We ran HSE06 ΔSCF on r²SCAN geometries on a Ga atom (with a share of the trapped electrons; neighbours O at 1.93, 2.02, 2.04 and 2.09 Å; nearest metal In at 2.76 Å; 3.01 Å from the defect) at interstitial H (charge -1; as a hydroxyl; nearest metals Zn at 2.3 Å, Zn at 2.5 Å, In at 2.6 Å, In at 2.6 Å and Ga at 3.0 Å) in amorphous phase of InGaZnO4 (3 K/ps quench) (remark: not checked against measurements; a learned potential made the glass; it may ionize in a larger cell; metals trap two of the electrons, and in HSE06 such forms are almost never as stable as charge +1; without the cell's charged background, about 0.2 eV higher per unit of positive charge) and found that its Ga 2p core-level binding energy shift relative to the Ga average in the defect-free film is -0.63 eV.